Calculated properties

SiCl4 on the Si-terminated tetragonal MoSi2(112) surface at an initial O coverage of 12.1 atoms/nm², periodic surface cell of 1.24 square nanometres
functional: rev-vdW-DF2
remark: the surface itself rearranges; the layer has a lower arrangement that the search missed; may include a further rebuilding of the surface
longest Cl-Si bond length within the adsorbate: 2.05 Å

SiH2Cl2 on Si-terminated C54 TiSi2(111) with 8.8 preadsorbed Br atoms per nm², periodic surface cell of 1.36 square nanometres
functional: rev-vdW-DF2
remark: the surface itself rearranges; the layer rearranges into a lower form than its reference; the search may have missed a lower arrangement of the layer; may include a further rebuilding of the surface; the layer is metastable
longest Cl-Si bond length within the adsorbate: 2.06 Å
Si-H bond length within the adsorbate: 1.48 Å